First-principles data

formula, space group, system, method, "shortest Sb–P bond length, q = +2 [Å]", Sb dopant offset from the lattice site at q = +2 [Å], "shortest Sb–P bond length, q = 0 [Å]", Sb dopant offset from the lattice site at q = 0 [Å], "shortest Sb–P bond length, q = -1 [Å]", Sb dopant offset from the lattice site at q = -1 [Å]
InAl3P4, P-43m, "Sb on Al's site, an ordered alloy", DD-RSH-CAM, 2.49, 0.01, 2.62, 0.14, 2.57, 0.75